Calculated properties

Sn4CGe3 (space group Amm2) | PBEsol | DOS within ~0.2 eV of E_F: 0.179 states/eV per atom
CoNiPBr (space group P3m1) | LDA (remark: doubtful) | DOS within ~0.2 eV of E_F: 0.601 states/eV per atom | spin polarization ratio near the Fermi energy: -29.68 %
TaMnGa2 (space group Cmmm) | r2SCAN | DOS within ~0.2 eV of E_F: 0.449 states/eV per atom | spin polarization ratio near the Fermi energy: 6.46 % | maximum spin magnetic moment on a single atom: 3.189 Bohr magnetons
Ni2AsBi (space group P-6m2) | PBEsol | DOS within ~0.2 eV of E_F: 0.606 states/eV per atom | mean Fermi speed: 5.603 10⁵ m/s
B2 PdAl (space group Pm-3m), under biaxial strain of +1% in the (110) plane, other dimensions fixed | PBE | DOS within ~0.2 eV of E_F: 0.326 states/eV per atom | mean Fermi speed: 10.36 10⁵ m/s | ΔE vs. the undeformed cell: 3.082 meV/atom | half-trace of the in-plane stress tensor (compression negative): 3.355 GPa
half-Heusler LiInGe | PBEsol (remark: doubtful) | DOS within ~0.2 eV of E_F: 0.037 states/eV per atom
Ce2BiO2 (space group I4/mmm) | PBEsol | DOS within ~0.2 eV of E_F: 1.995 states/eV per atom | spin polarization ratio near the Fermi energy: 89.24 % | maximum spin magnetic moment on a single atom: 0.536 Bohr magnetons
CuSbS2 (space group P3m1) | PBEsol | DOS within ~0.2 eV of E_F: 0.615 states/eV per atom | mean Fermi speed: 3.864 10⁵ m/s
HfWMo2N4 (space group C2/m), +2% biaxial strain parallel to (001) | r2SCAN | DOS within ~0.2 eV of E_F: 0.342 states/eV per atom | ΔE vs. the undeformed cell: 18.57 meV/atom | half-trace of the in-plane stress tensor (compression negative): 13.88 GPa
MnCoNi6 (space group P4/mmm) | LDA | DOS within ~0.2 eV of E_F: 1.496 states/eV per atom | spin polarization ratio near the Fermi energy: -45.78 % | maximum spin magnetic moment on a single atom: 2.927 Bohr magnetons
Ba2BiNbO6 (space group P4/mmm), at 5 GPa | r2SCAN+D3(BJ)-ATM | DOS within ~0.2 eV of E_F: 0.128 states/eV per atom
Ni2Ag3Al3 (space group P4mm) | PBE | DOS within ~0.2 eV of E_F: 0.367 states/eV per atom
WVS4 (space group P-6m2) | PBEsol | DOS within ~0.2 eV of E_F: 0.415 states/eV per atom | spin polarization ratio near the Fermi energy: -22.93 % | maximum spin magnetic moment on a single atom: 0.425 Bohr magnetons
Zr2W2C3 (space group R3m), +0.5% biaxial strain in the (0001) plane | PBEsol | DOS within ~0.2 eV of E_F: 0.449 states/eV per atom | ΔE vs. the undeformed cell: 0.907 meV/atom | half-trace of the in-plane stress tensor (compression negative): 2.221 GPa
Fe3Ni4 (space group C2/m) | WC | DOS within ~0.2 eV of E_F: 0.951 states/eV per atom | spin polarization ratio near the Fermi energy: -66.04 % | maximum spin magnetic moment on a single atom: 2.725 Bohr magnetons
RuCo (space group R-3m) | PW91 (remark: not the ground state) | DOS within ~0.2 eV of E_F: 1.350 states/eV per atom | mean Fermi speed: 4.165 10⁵ m/s | spin polarization ratio near the Fermi energy: -7.88 % | maximum spin magnetic moment on a single atom: 0.942 Bohr magnetons